Computed values

compound & space group & case & functional & shortest Al-As distance (among the unstrained crystal's neighbours, at the highest stress) [Å] & longest Al-As distance (among the unstrained crystal's neighbours, at the highest stress) [Å] \\
\hline
AlAs & F-43m & uniaxial tension along [111] superimposed on a constant hydrostatic pressure of 8 GPa, other stress components relaxed, stress and strain relative to the hydrostatic state & DFT-r2SCAN & 2.41 & 2.85 \\